Computed values

crystal & system & functional & remark & result \\
\hline
a-InGaZnO$_4$ (low density, 5.24 g/cc) & Ga atom (bonded to 5 O at 1.88 to 1.96 Å), melt-quench model no. 2, without defects & r2SCAN & such values missed their lab check; a learned potential made the glass & quadrupole coupling C_Q of ⁷¹Ga 13.7 MHz; field-gradient asymmetry η 0.39 \\
Ga$_2$O$_3$ in the amorphous phase & Ga atom (bonded to 5 O; 3.59 Å from the defect) at an O vacancy holding one H (charge -1; as H on metal; the missing O was bonded to 3 Ga; nearest metals Ga at 1.6 Å, Ga at 1.9 Å, Ga at 2.4 Å, Ga at 3.2 Å and Ga at 3.5 Å) & LAK on r2SCAN geometries & such values missed their lab check; a learned potential made the glass; metals trap two of the electrons, and in HSE06 such forms are almost never as stable as charge +1 & quadrupole coupling C_Q of ⁷¹Ga -28.8 MHz \\